{"formula": "CdI2-type SiS2", "sg": "P-3m1", "xc": "r2SCAN+D3(BJ)", "cell parameter a [Å]": 3.272, "unit-cell edge length c [Å]": 5.838, "density [g cm⁻³]": 2.828, "mean NN distance [Å]": 2.299, "average distance between Si and its 6 nearest neighbours [Å]": 2.299, "experiment": "SiS2 (orthorhombic, Ibam): density 2.02 g/cm³"}